First-principles data

Compound	Functional	Result
O/Re/Ru/Re(0001) at +2% strain	BEEF-vdW (VASP, free layers: 2, k points: 12, layers: 4)	O adsorption energy at 1/4 ML coverage -3.52 eV; differential adsorption energy of oxygen on going from 1/4 to 1/2 monolayer -3.41 eV; differential Ead of O (θ from 1/2 to 1 ML) -3.08 eV
Sb_Si at the a-Pt0.50Si0.50/Si contact (plane 4, site 1, 4 Si neighbours, sample 1)	a tunnelling model on HSE06 with spin–orbit coupling	log10(ρc [Ω·cm²]) -9.37
Se_Si at the a-Ni0.50Si0.50/Si contact (plane 1, site 1, 4 Si neighbours, sample 3)	a tunnelling model on HSE06 with spin–orbit coupling	log10(ρc [Ω·cm²]) -9.27
B hopping along O-Si⁴⁺-O in amorphous SiO2, model B (around 1: Si-O-Si 117° and 130°)	r2SCAN (VASP, on a learned potential's structure, mesh: 2)	formation energy with respect to the atom in crystalline silicon 4.13 eV
Si⁰ → Si³⁺ → O pathway for H diffusion at the +1.1% strained Si(110)–SiO2 interface (model H, entry 52, Si–Si = 2.31 Å, Si–O–Si = 146°, charge state +1)	r2SCAN (VASP, on a learned potential's structure)	final-state energy relative to the initial state of the hop 0.310 eV
B_Si at the a-Ti0.50Si0.50/Si contact (plane 3, site 4, 4 Si neighbours, sample 14)	r2SCAN (VASP, unrelaxed, k points: 4)	bulk-to-site segregation energy -0.58 eV; change in electron barrier height (ΔΦB,n) 0.320 eV
a-Ti0.50(Si,Ge)0.50/Si0.5Ge0.5 junction with Si replaced by Ga at site 11 of the amorphous layer (neighbors: 7 Ti + 2 Si, sample 7)	HSE06 with spin–orbit coupling	bulk-to-site segregation energy -0.35 eV; change in electron barrier height (ΔΦB,n) 0.015 eV
H3Si-OSiF3	CCSD(T) (PySCF, basis: cc-pwCVTZ, core: correlated)	energy of reaction with the CF radical -0.979 eV
oxygen on a monolayer of Ti on Ir on Pt(111) at +0.6% strain	the mean of r2SCAN and BEEF-vdW	O adsorption energy at 1/4 ML coverage -6.67 eV; work function change at 1/4 ML 0.18 eV; energy change on swapping the surface and subsurface layers under oxygen 0.96 eV atom⁻¹
C-for-Si substitution in layer 4 of a-Ti0.62(Si,Ge)0.38/Si0.5Ge0.5 interface sample 1 (site 1, NN: 2 Ge + 2 Si)	r2SCAN (VASP, relaxed, cutoff ev: 500)	bulk-to-site segregation energy 0.03 eV; change in electron barrier height (ΔΦB,n) -0.026 eV; dopant-induced volume change ΔV -15.3 Å³
P for Si in plane 1 (site 6, with 4 Ti and 3 Si as neighbours) at a contact of amorphous Ti0.50Si0.50 on Si, wide sample 4	r2SCAN (VASP, relaxed)	bulk-to-site segregation energy -0.82 eV; change in electron barrier height (ΔΦB,n) 0.008 eV; dopant-induced volume change ΔV 0.725 Å³
P jumping along the 151° Si(II)–O–Si(III) linkage (no. 30) in Si(110)/SiO2 interface model A	r2SCAN (VASP, on a learned potential's structure)	formation energy with respect to the atom in crystalline silicon 4.24 eV
B for Si in plane 2 (site 1, with 4 Si as neighbours) at a contact of amorphous Co0.50Si0.50 on Si, sample 3	HSE06 with spin–orbit coupling	bulk-to-site segregation energy -0.4 eV; change in electron barrier height (ΔΦB,n) 0.390 eV
elementary antimony diffusion step along Si⁰–Si³⁺–O in structure B of the (001)-oriented Si–SiO2 interface (entry 5 with Si–Si = 2.34 Å and Si–O–Si = 137°) strained by +0.4%	DFT-HSE06	formation energy with respect to the atom in crystalline silicon 1.30 eV; final-state energy relative to the initial state of the hop 0.940 eV; migration energy 1.66 eV
Sb for Si in plane 2 (site 4, with 4 Si as neighbours) at a contact of amorphous Mo0.33Si0.67 on Si, sample 2	r2SCAN (our DFT code, unrelaxed, k points: 2, spin orbit: False)	bulk-to-site segregation energy -0.72 eV; change in electron barrier height (ΔΦB,n) -0.455 eV
O2 on Rh(111), with oxygen at 3/8 ML, beside the pair	r2SCAN (our DFT code)	activation energy for O2 dissociation 0.21 eV; dissociative adsorption energy of O2 -2.32 eV; work function before O2 adsorption 6.04 eV